r²SCAN ΔSCF run on underdense amorphous InGaZnO4 of density 5.53 g/cm³, Ga atom (with a share of the trapped electrons; neighbours O at 1.87, 1.90 and 1.92 Å; nearest metal In at 2.64 Å; 1.58 Å from the defect) at an O vacancy (charge 0; the missing O was bonded to 1 In and 2 Ga; nearest metals Ga at 1.6 Å, In at 1.7 Å, Ga at 2.5 Å, Zn at 3.0 Å and Ga at 3.5 Å) (remark: not checked against measurements; a learned potential made the glass) finished: core-level Ga 2p binding-energy shift (relative to its element's mean in the defect-free film) = -0.49 eV
LAK ΔSCF on r²SCAN geometries run on amorphous gallium zinc oxide with an atomic Ga:Zn ratio of 2:1, Ga atom (with a share of the trapped electrons; neighbours O at 1.85, 1.88 and 1.93 Å; nearest metal Ga at 2.64 Å; 1.61 Å from the defect) at an O vacancy (charge 0; the missing O was bonded to 3 Ga; nearest metals Ga at 1.4 Å, Ga at 1.6 Å, Ga at 2.3 Å, Zn at 3.2 Å and Ga at 3.3 Å) (remark: not checked against measurements; a learned potential made the glass) finished: core-level Ga 2p binding-energy shift (relative to its element's mean in the defect-free film) = -0.63 eV
LAK ΔSCF on r²SCAN geometries run on amorphous indium gallium oxide with an atomic In:Ga ratio of 1:1, Ga atom (with a share of the trapped electrons; neighbours O at 1.88, 1.91 and 1.95 Å; nearest metal Ga at 2.56 Å; 1.7 Å from the defect) at an O vacancy (charge 0; the missing O was bonded to 1 In and 2 Ga; nearest metals Ga at 1.7 Å, Ga at 1.7 Å, In at 2.5 Å, In at 2.9 Å and Ga at 3.2 Å) (remark: not checked against measurements; a learned potential made the glass) finished: core-level Ga 2p binding-energy shift (relative to its element's mean in the defect-free film) = -0.62 eV
LAK ΔSCF on r²SCAN geometries run on In-Ga-Zn oxide (amorphous, 1:3:2 metal atomic ratio), Ga atom (neighbours O at 1.85, 1.95, 2.05 and 2.07 Å; H at 1.55 Å; nearest metal Ga at 3.06 Å; 1.55 Å from the defect) at interstitial H (charge -1; as H on metal; nearest metals Ga at 1.5 Å, Zn at 2.6 Å, Ga at 3.0 Å, Ga at 3.0 Å and Ga at 3.1 Å) (remark: not checked against measurements; a learned potential made the glass; usually not the lowest form at this charge; without the cell's charged background, about 0.2 eV higher per unit of positive charge) finished: core-level Ga 2p binding-energy shift (relative to its element's mean in the defect-free film) = -0.32 eV
HSE06 ΔSCF run on SiO2 on InGaZnO4 (both amorphous, model 2), Ga atom (bonded to 5 O at 1.82 to 2.17 Å; 5.7 Å into the amorphous InGaZnO4 from the interface) in a stack (remark: atoms' shifts narrowly missed their lab check; one small model of the interface) finished: core-level Ga 2p binding-energy shift (relative to the mean line inside the amorphous InGaZnO4) = -0.18 eV
LAK ΔSCF on r²SCAN geometries run on Ga2O3 in the amorphous state, Ga atom (with a share of the trapped electrons; neighbours O at 1.88, 1.91 and 1.95 Å; nearest metal Ga at 2.44 Å; 3.81 Å from the defect) at interstitial H (charge -1; as a hydroxyl; nearest metals Ga at 2.4 Å, Ga at 2.5 Å, Ga at 2.5 Å, Ga at 2.6 Å and Ga at 2.7 Å) (remark: not checked against measurements; a learned potential made the glass; metals trap two of the electrons, and in HSE06 such forms are almost never as stable as charge +1; includes a lasting rearrangement of the glass; without the cell's charged background, about 0.2 eV higher per unit of positive charge) finished: core-level Ga 2p binding-energy shift (relative to its element's mean in the defect-free film) = -0.34 eV
r²SCAN ΔSCF run on amorphous In-Ga-Zn oxide (In:Ga:Zn = 2:1:1), Ga atom (with a share of the trapped electrons; neighbours O at 1.89, 1.93, 2.01 and 2.31 Å; nearest metal Zn at 2.73 Å; 1.78 Å from the defect) at an O vacancy (charge 0; the missing O was bonded to 1 In, 1 Ga and 2 Zn; nearest metals In at 1.5 Å, Ga at 1.8 Å, Zn at 1.8 Å, Zn at 2.8 Å and Ga at 3.7 Å) (remark: not checked against measurements; a learned potential made the glass) finished: core-level Ga 2p binding-energy shift (relative to its element's mean in the defect-free film) = -0.05 eV